{"compound": "V7Ru5", "space_group": "Cmmm", "system": "(010) surface, 18.9 Å film", "method": "DFT-PBEsol", "specific surface energy [J/m^2]": 2.72}
{"compound": "CdZnSiO4", "space_group": "#8", "system": "neutral missing Cd atom (6-fold site), 28-atom cell, from the pure elements", "method": "MACE-MPA-0+D3(BJ) (machine-learned potential)", "E_form [eV]": 3.08}
{"compound": "Hf2Zr3N5", "space_group": "#139", "method": "DFT (r2SCAN)", "atomic volume [Å^3/atom]": 11.9}
{"compound": "Zn5SeTe4", "space_group": "#119", "method": "DFT (r2SCAN)", "length of lattice vector a [Å]": 4.267, "c-axis lattice parameter [Å]": 30.04}